Q: What does HSE06 give for InNbP2O8 (C2/m)?
A: The volume is 16.4 Å³ per atom.

Q: What does MACE-MPA-0 (machine-learned potential) give for Sn2TaZrO6 (R3m)?
A: The volume is 14.8 Å³ per atom.

Q: What does PBEsol give for Fe3Pd5 (Cmmm) (spins alternating (100) planes)?
A: The volume is 13.7 Å³ per atom.

Q: What does TM give for LiZr2Mo (P4/mmm) (remark: doubtful: it relaxed to a cell whose proportions differ from the given one's by over 8%)?
A: The volume is 19.0 Å³ per atom.